Simulation summary

- RaSnO3 [Pm-3m], face: (0 0 1): r2SCAN+rVV10 (001) surface energy (lowest-energy termination) 0.71 J/m²
- InAsO3 [Pnma], ion: H, by: interstitial, directions: 3: a learned potential (on structures that it relaxed and DFT didn't) ML-potential 3D percolation barrier for interstitial H migration 0.63 eV
- Zr2Nb2Mn3Fe3Si2(11-21) surface [P-6m2]: r²SCAN surface energy per unit area 2.28 J/m²
- HfSn2(311) surface [Fddd]: r²SCAN H2 adsorption energy ΔE_ads in the molecular state from r2SCAN -0.48 eV